DFT results

Crystal	Symmetry	System	Method	Remark	Result
ordered Mo<sub>0.75</sub>W<sub>0.25</sub>Te<sub>2</sub>	Imm2, no. 44	-2.4% uniaxial strain along [100], other dimensions held	rev-vdW-DF2	doubtful: two programs disagree under rev-vdW-DF2	strain energy 6.421 meV atom⁻¹
LiNaGeTeO<sub>6</sub>	R3, no. 146	+2% biaxial strain in the (0001) plane	r2SCAN	-	strain energy 9.350 meV atom⁻¹; half-trace of the in-plane stress tensor (compression negative) 6.760 GPa
TaPt3	Pm-3m	+2% biaxial strain in the (110) plane, other dimensions held	r2SCAN	doubtful	strain energy 22.68 meV atom⁻¹
alpha-beryllium oxide	-	-3.6% uniaxial strain along [1-100], other dimensions held	Tersoff (force field)	-	strain energy 14.40 meV atom⁻¹; uniaxial stress (+ tensile, − compressive) -17.82 GPa
CoTiSi	Pnma, no. 62	-2.4% biaxial strain in the (001) plane, other dimensions held	SevenNet-l3i5 (machine-learned potential)	-	strain energy 19.43 meV atom⁻¹; half-trace of the in-plane stress tensor (compression negative) -10.61 GPa
Cu<sub>2</sub>NiCo<sub>3</sub>	P4mm, no. 99	+1% biaxial strain in the (001) plane, other dimensions held	PET-OMat-S (machine-learned potential)	-	strain energy 2.537 meV atom⁻¹; half-trace of the in-plane stress tensor (compression negative) 3.568 GPa
ordered Mg<sub>0.2</sub>Cd<sub>0.4</sub>Hg<sub>0.4</sub>Te	I-4m2, no. 119	-2% uniaxial strain along [001]	PET-MAD-S 1.6 (machine-learned potential)	-	strain energy 0.662 meV atom⁻¹; uniaxial stress (+ tensile, − compressive) -0.308 GPa
chalcopyrite CuGaTe2	I-42d	-1.5% uniaxial strain along [100]	PET-OMat-S (machine-learned potential)	-	strain energy 0.803 meV atom⁻¹; uniaxial stress (+ tensile, − compressive) -0.596 GPa
N-niobium pentoxide	C2/m, no. 12	-1.2% biaxial strain in the (001) plane	PBEsol	-	strain energy 5.087 meV atom⁻¹; half-trace of the in-plane stress tensor (compression negative) -4.814 GPa
rutile tin dioxide	-	+0.8% uniaxial strain along [110]	r²SCAN+rVV10	-	strain energy 0.873 meV atom⁻¹; uniaxial stress (+ tensile, − compressive) 2.892 GPa
ZnGa2Se4	Fd-3m	-4.5% uniaxial strain along [110], other dimensions held	PBEsol	-	strain energy 18.61 meV atom⁻¹; uniaxial stress (+ tensile, − compressive) -6.192 GPa
Ga<sub>6</sub>PAs<sub>5</sub>	Cm, no. 8	-3% biaxial strain in the (010) plane, other dimensions held	r2SCAN	-	strain energy 25.90 meV atom⁻¹; half-trace of the in-plane stress tensor (compression negative) -6.460 GPa
W<sub>13</sub>Ta<sub>3</sub>	Amm2, no. 38	-2% uniaxial strain along [010]	EAM (force field)	-	strain energy 7.396 meV atom⁻¹; uniaxial stress (+ tensile, − compressive) -7.276 GPa
Pb<sub>6</sub>S<sub>5</sub>Se	C2/m, no. 12	+1.6% uniaxial strain along [100]	SevenNet-l3i5 (machine-learned potential)	-	strain energy 1.094 meV atom⁻¹; uniaxial stress (+ tensile, − compressive) 0.796 GPa
akimotoite (MgSiO3)	R-3	-1.5% uniaxial strain along [1-100]	rigid-ion Morse (force field)	-	strain energy 1.465 meV atom⁻¹; uniaxial stress (+ tensile, − compressive) -3.548 GPa
Pt<sub>3</sub>OsY<sub>2</sub>Si<sub>4</sub>	P-4m2, no. 115	-1.2% biaxial strain in the (001) plane	PET-OMat-S (machine-learned potential)	-	strain energy 3.043 meV atom⁻¹; half-trace of the in-plane stress tensor (compression negative) -2.469 GPa